First-principles data

We ran r2SCAN with HSE06 band edges on the point defect Al_{Zn} in Ag1 In1 S5 Zn3 (P1, triclinic) (1a site at x = 0.5, y = 0.94, z = 0.79, growth conditions giving the lowest defect formation energy) (remark: further charges may be stable) and found that its defect formation energy with EF halfway between the VBM and CBM is 0.03 eV. When Te on I's site in Rb3Tl2I5 (C2/m) (site 2c at 0 0 0.5, in the growth that favours it most) is calculated with r2SCAN+rVV10 with HSE06 band edges, the defect formation energy with EF halfway between the VBM and CBM is 0.51 eV.